H2O2 oxidation of the Ge–Ge linkage of Ge(GeH3)3-GeH3 (a molecular model of germanium) in water, oxidation by a one-step mechanism, 1 mol dm⁻³ etchant, 3 explicit water molecules added by ωB97M-V/SMD//B3LYP-D4 (remark: this method missed its lab check; ωB97M-V's barriers for Ge and SiGe are far above those from measured etch rates) -> log10 of the Eyring rate per bond in s⁻¹ (25 °C, 1 mol/L of etchant) -17.7, log10 of the second-order Eyring rate constant per bond in L mol⁻¹ s⁻¹ (25 °C, dilute limit) -17.7